r²SCAN+rVV10 gives CoCp(CO)2 adsorbed on amorphous Si3N4 with 4.3 NH2 and 4.3 NH per nm² (non-dissociative adsorption, θ = 0.86 nm⁻²) (remark: one small patch, and a learned potential made the glass; the surface is metastable, as it has a lower form) a minimum non-bonding separation of adsorbate O from surface H of 2.37 angstrom, a maximum change in Co–C bond length upon adsorption of 0.043 angstrom and a largest change in carbon-carbon bond length on adsorption of 0.027 angstrom.
r²SCAN+rVV10 gives MeCHO adsorbed on amorphous SiO2 with 4.1 Si-CH3 per nm² (non-dissociative adsorption, θ = 0.69 nm⁻²) (remark: one small patch, and a learned potential made the glass; at best metastable, as a reacted form is lower in r2SCAN+rVV10) a minimum non-bonding separation of adsorbate O from surface H of 2.37 angstrom, a maximum change in C–H bond length upon adsorption of 0.008 angstrom, a maximum change in C–O bond length upon adsorption of 0.005 angstrom and a largest change in carbon-carbon bond length on adsorption of -0.002 angstrom.